We ran r²SCAN on Mg substituting for Al at the Σ3 (112)[1-10] symmetric tilt grain boundary in CsCl-type NiAl (one solute atom per 0.80 nm²) (remark: not checked against measurements) and found that its ΔE_seg for the lowest-energy segregation site, bulk NiAl substitutional reference (negative = attractive) is -0.11 eV.